GaFeCuO₄ (space group Imma, #74)
functional: r²SCAN+U
formation energy: -1.54 eV per atom

RuMg₈ (space group C2/m, #12)
functional: DFT (r2SCAN)
formation energy: 0.04 eV per atom

Pb₂O₃ (space group P2₁/c, #14)
functional: DFT (r2SCAN)
formation energy: -1.10 eV per atom
lab value: formation enthalpy = -491.7 kJ/mol (298 K)

MgSiO₃ (space group P1̄, #2)
functional: DFT (r2SCAN)
formation energy: -3.03 eV per atom
lab value: MgSiO3 (enstatite, Pbca): formation enthalpy = -1547.8 kJ/mol (298 K)

Sn₄Sb₃ (space group R3̄m, #166)
functional: rev-vdW-DF2
formation energy: -0.03 eV per atom

Sc6Co2In (space group Immm)
functional: DFT (r2SCAN)
formation energy: -0.28 eV per atom

SnCuSm (space group P6₃/mmc, #194)
functional: DFT (r2SCAN)
formation energy: -0.65 eV per atom

Ti5ON4 (space group I4/m)
functional: DFT (r2SCAN)
formation energy: -2.10 eV per atom

Ta₂SrBa₃O₉ (space group P6₃/m, #176)
functional: hybrid DFT (HSE06)
formation energy: -3.09 eV per atom

Lu₂PbTe₄ (space group P2/m, #10)
functional: r²SCAN+rVV10
formation energy: -1.21 eV per atom

Ag₂SiS₃ (space group P2₁/c, #14)
functional: hybrid DFT (HSE06)
formation energy: -0.48 eV per atom

Ni₂SiO₄ (space group Pnma, #62)
functional: DFT (r2SCAN)
formation energy: -1.96 eV per atom
lab value: formation enthalpy = -1397 kJ/mol, or -2.0688 eV/atom (298 K)

CaAs2O6 (space group P63/mcm)
functional: DFT (r2SCAN)
formation energy: -1.93 eV per atom

Pd₈BaAs₄ (space group I4/m, #87)
functional: DFT (r2SCAN)
formation energy: -0.57 eV per atom

ZrSb₁₂O₂₀ (space group I23, #197)
functional: r²SCANh
formation energy: -1.47 eV per atom

MgCaBaP₂ (space group Cmc2₁, #36)
functional: r²SCAN+rVV10
formation energy: -1.20 eV per atom

CuCo4InSe8 (space group F-43m)
functional: DFT (r2SCAN)
formation energy: -0.38 eV per atom

Be₂MgTe₃ (space group Cc, #9)
functional: hybrid DFT (HSE06)
formation energy: -0.63 eV per atom

TiMnBa₄O₈ (space group Cmmm, #65)
functional: r²SCAN+U
formation energy: -2.97 eV per atom

In₇Y (space group P4/mmm, #123)
functional: DFT (r2SCAN)
formation energy: -0.21 eV per atom

Li5PSe4Cl2 (space group Cm)
functional: rev-vdW-DF2
formation energy: -1.18 eV per atom

Ti₄CO₅ (space group C2, #5)
functional: DFT (r2SCAN)
formation energy: -2.66 eV per atom

Al₂YN₃ (space group Cmc2₁, #36)
functional: DFT (r2SCAN)
formation energy: -1.64 eV per atom

AuNiHf (space group Pnma, #62)
functional: DFT (r2SCAN)
formation energy: -0.48 eV per atom